Calculated properties

Within LAK on r2SCAN geometries, a Ga atom (bonded to 5 O; 3.57 Å from the defect) at interstitial H (charge -1; as H on metal; nearest metals Ga at 1.9 Å, In at 1.9 Å, Ga at 3.2 Å, Ga at 3.2 Å and Ga at 3.4 Å) in InGaZnO4 in the amorphous state (remark: such values missed their lab check; a learned potential made the glass; usually not the lowest form at this charge; includes a lasting rearrangement of the glass) is found to have a ⁷¹Ga NMR quadrupolar coupling parameter C_Q of -19.4 MHz.